r2SCAN run on YAu2ZnAl (I-4m2) finished: unscreened Drude plasma frequency ħω_p = 6.46 eV, unscreened plasma energy (minimum over polarisation directions) = 5.43 eV, energy of the lowest plasmon mode = 12.29 eV, plasmonic quality factor −ε_1/ε_2 at 633 nm = 1.3, fraction of incident sunlight absorbed by an opaque specimen = 31 %, daylight transmittance of a 10 nm film = 43 %
r2SCAN run on Nb₂PtAl₃ (P6₃/mmc, #194) finished: unscreened Drude plasma frequency ħω_p = 3.02 eV, unscreened plasma energy (minimum over polarisation directions) = 2.30 eV, energy of the lowest plasmon mode = 20.08 eV, fraction of incident sunlight absorbed by an opaque specimen = 43 %, daylight transmittance of a 10 nm film = 22 %, bandwidth of hyperbolic dispersion = 0.00 eV
r2SCAN run on W₃NiP₄ (Pm, #6) finished: unscreened Drude plasma frequency ħω_p = 2.57 eV, unscreened plasma energy (minimum over polarisation directions) = 2.20 eV, energy of the lowest plasmon mode = 22.83 eV, fraction of incident sunlight absorbed by an opaque specimen = 48 %, daylight transmittance of a 10 nm film = 22 %, bandwidth of hyperbolic dispersion = 0.00 eV
r2SCAN run on ZrRh₂Ir (P4/mmm, #123) finished: unscreened Drude plasma frequency ħω_p = 6.24 eV, unscreened plasma energy (minimum over polarisation directions) = 6.04 eV, energy of the lowest plasmon mode = 9.94 eV, plasmonic quality factor −ε_1/ε_2 at 633 nm = 0.22, fraction of incident sunlight absorbed by an opaque specimen = 37 %, daylight transmittance of a 10 nm film = 25 %
r2SCAN run on LaW2Ge2C (P4/mmm) finished: unscreened Drude plasma frequency ħω_p = 3.82 eV, unscreened plasma energy (minimum over polarisation directions) = 3.09 eV, energy of the lowest plasmon mode = 17.43 eV, fraction of incident sunlight absorbed by an opaque specimen = 48 %, daylight transmittance of a 10 nm film = 21 %, bandwidth of hyperbolic dispersion = 0.00 eV
r2SCAN run on PtAu₂Sn₂Ge₂ (C2/m, #12) finished: unscreened Drude plasma frequency ħω_p = 5.96 eV, unscreened plasma energy (minimum over polarisation directions) = 4.77 eV, energy of the lowest plasmon mode = 15.27 eV, plasmonic quality factor −ε_1/ε_2 at 633 nm = 0.56, fraction of incident sunlight absorbed by an opaque specimen = 30 %, daylight transmittance of a 10 nm film = 19 %
r2SCAN run on Fe₅B₆ (Cmmm, #65) finished: unscreened Drude plasma frequency ħω_p = 4.14 eV, unscreened plasma energy (minimum over polarisation directions) = 2.30 eV, fraction of incident sunlight absorbed by an opaque specimen = 45 %, daylight transmittance of a 10 nm film = 27 %, bandwidth of hyperbolic dispersion = 0.00 eV, mean imaginary dielectric constant ε₂ due to interband transitions at wavelengths of 800 to 2500 nm = 31
r2SCAN run on TiV₃Fe₄ (P4/mmm, #123) finished: unscreened Drude plasma frequency ħω_p = 4.59 eV, unscreened plasma energy (minimum over polarisation directions) = 4.12 eV, energy of the lowest plasmon mode = 15.91 eV, fraction of incident sunlight absorbed by an opaque specimen = 42 %, daylight transmittance of a 10 nm film = 25 %, bandwidth of hyperbolic dispersion = 0.00 eV